Computed values

Task: estimate the SCAN result for HfTaC$_2$ [No. 123].
Answer: D(E) averaged from about 0.4 eV below to about 0.4 eV above E$_F$ 0.229 states/eV per atom

Task: estimate the PBEsol result for a PdNiSi$_2$(001) slab [No. 11] (slab thickness = 5.8 Å).
Answer: specific surface energy 1.92 J/m^2

Q: What does r2SCAN give for In$_4$GaAs$_5$ [No. 8]?
A: The volume is 27.4 Å^3/atom.

Task: estimate the PBEsol result for a NaAgO(110) slab [No. 216] (slab thickness = 5.9 Å).
Answer: electron affinity (EA) 3.39 eV

Task: estimate the MACE-MPA-0 (machine-learned potential) result for TiTaO$_4$ [No. 119].
Answer: B$_0$ 124 GPa

Q: What does PBEsol give for a (11$\bar{2}$0)-oriented film of CdSnSb$_2$ (film thickness ~7 Å, plane indexed on the ordered lattice, P replacing the outermost Sb atoms)?
A: The WF is 4.76 eV.

Q: What does MACE-MPA-0 (machine-learned potential) give for the point defect V$_{\mathrm{Zn}}^{0}$ in Na$_2$Zn$_2$O$_3$ [No. 14] (relative to the pure elements, supercell of 28 atoms)?
A: The ΔE$_f$ is 4.05 eV.

Q: What does r²SCAN+D3(BJ) give for Se substituting for Cl in alpha-BeCl2 [Ibam] (25% Se)?
A: The unit-cell edge length a is 5.031 Å, the b-axis length is 10.12 Å, the c is 5.263 Å, the average distance from the dopant site to its 2 nearest neighbors is 2.207 Å and the ΔV$_{atom}$/V$_{atom}$ is 2.837 %.

Task: estimate the PBE result for Mg$_2$Al$_3$InS$_8$ [No. 166] (remark: doubtful).
Answer: m$_h$* (harmonic average over directions) 1.230 mₑ

Task: estimate the r2SCAN result for an isolated sheet of SnPtSe$_4$.
Answer: unit-cell edge length a 3.773 Å, b-axis length 6.520 Å, average nearest-neighbor distance ⟨d$_{NN}$⟩ 2.554 Å, geometric thickness (center to center of the outermost atoms) 3.000 Å and average nearest-neighbor distance around Se (CN = 3) 2.613 Å

Q: What does LDA give for an isolated sheet of InS [No. 160] (N = 4 layers)?
A: The electron affinity (EA) is 5.25 eV.

Task: estimate the vdW-DF-cx result for a neutral O vacancy (site 5 of 6) in MgZn2O3 [P3m1] (36-atom cell, from the pure elements) (remark: doubtful: it includes the strain energy of another functional's geometry).
Answer: ΔE$_f$ 4.07 eV